With r²SCAN, we obtain for Na2TlCdF8 [Pmmm] a states at Fermi level with spin-orbit coupling of 0.54 per eV per atom.